DFT results

Compound, Symmetry, System, Theory, Theoretical energy band gap [eV]
monoclinic NiCo₂Se₄(001) surface, -, 5.3 Å thick, TM, 0.00
Pt3 V1, -, "(001) slab, t_film ≈ 9 Å, surface ∥ parent {0001}_hex, Rh replacing the outermost Pt", HSE, 0.00
Hf2Zr3N5, I4/mmm, "(110) surface, 9.1 Å film", GGA-PBEsol, 0.00
Cd3 Mg2 S3 Te2, #160, -, sX-LDA, 0.59